Calculated properties

Y4Au5In [P4/mmm], (110) surface, 5.0 Å film
functional: DFT (r2SCAN)
computed band gap Eg: 0.00 eV

Pd2As3N [P21]
functional: SCAN
computed band gap Eg: 0.00 eV

TiNbNi2Zn2 (11-20) surface [P-3m1], 8.5 Å film
functional: hybrid DFT (HSE06)
computed band gap Eg: 0.00 eV

Sc2NiAl [P4/mmm]
functional: mBEEF
computed band gap Eg: 0.00 eV